Calculated properties

Q: What does DFT-r2SCAN give for a Ga atom (bonded to 4 O; 3.21 Å from the defect) at an O vacancy holding one H (charge -1; as H on metal; the missing O was bonded to 2 Ga and 1 Zn; nearest metals Ga at 2.0 Å, Ga at 2.2 Å, In at 2.6 Å, Zn at 2.6 Å and Ga at 3.3 Å) in amorphous InGaZnO4 of low density (5.24 g/cm³) (remark: such values missed their lab check; a learned potential made the glass; it may ionize in a larger cell; metals trap two of the electrons, and in HSE06 such forms are almost never as stable as charge +1)?
A: The ⁷¹Ga NMR quadrupolar coupling parameter C_Q is 21.1 MHz and the quadrupole asymmetry parameter η is 0.88.